Sm4SbSe3 (I4/mmm); HISS (remark: doubtful: the cells may be in different spin or electronic states, so their differences needn't come from the stated change); largest atomic spin magnetic moment 5.847 μB
IrRuNb2O8 (Imm2), +1.5% biaxial strain in the (001) plane, other dimensions held; HSE06; largest atomic spin magnetic moment 0.820 μB
Ba3Sc2Cr2As2O5 (I4/mmm); HSE06; largest atomic spin magnetic moment 3.499 μB
RuFeCa3O8 (R3m); HSE06; largest atomic spin magnetic moment 3.124 μB
RuCu3F7 (Cm); HSE06; largest atomic spin magnetic moment 0.717 μB
MnMoCr2O8 (Cm); HSE03; largest atomic spin magnetic moment 3.407 μB
Nb2NiO6 (Cmmm); PBEsol (remark: not the ground state); largest atomic spin magnetic moment 1.487 μB
SmNaCs2Cl6 (Fm-3m); PBEsol+SOC; largest atomic spin magnetic moment 4.975 μB; largest magnitude of the atomic orbital moment μL 2.429 μB